Simulation summary

crystal	space group	case	functional	heat of solution of S on N's site [eV]	heat of solution of S on N's site at saturation [eV]	change of volume by one atom of S on N's site [Å³]
Hf$_{3}$Sc$_{2}$N$_{4}$	P-3m1	isolated S solute atom	r²SCAN	-2.13	1.44	10.1
Ti$_{7}$ZrN$_{8}$	Fm-3m	isolated S solute atom	r²SCAN	-0.54	2.19	11.1